{"formula": "rhombohedral Hf3Zr2Si4N", "sg": "R3m", "xc": "vdW-DF", "remark": "doubtful: it includes the strain energy of another functional's geometry", "heat of formation [eV atom⁻¹]": -0.67}
{"formula": "tetragonal Pb3HfTi2O9", "sg": "P4mm", "xc": "DFT (r2SCAN)", "remark": "doubtful: it includes the strain energy of another functional's geometry", "heat of formation [eV atom⁻¹]": -2.67}
{"formula": "trigonal titanium orthosilicate", "sg": "P321", "xc": "DFT-PBEsol", "heat of formation [eV atom⁻¹]": -2.86}
{"formula": "BiCuCoSn", "sg": "P3m1", "xc": "vdW-DF-C09", "heat of formation [eV atom⁻¹]": 0.14}
{"formula": "ZrTi2SnS8", "sg": "P2", "xc": "rev-vdW-DF2", "heat of formation [eV atom⁻¹]": -1.23}
{"formula": "hexagonal gallium(III) arsenide", "sg": "P6_3/mmc", "xc": "DFT (r2SCAN)", "heat of formation [eV atom⁻¹]": 0.00, "experiment": "GaAs (F-43m): formation enthalpy = -71 kJ/mol (298 K)"}
{"formula": "orthorhombic TaSi3Ge4", "sg": "Amm2", "xc": "DFT-PBE", "heat of formation [eV atom⁻¹]": 0.39}
{"formula": "rhombohedral PbGeTe2", "sg": "R3m", "xc": "DFT-PBE", "remark": "doubtful: it includes the strain energy of another functional's geometry", "heat of formation [eV atom⁻¹]": -0.20}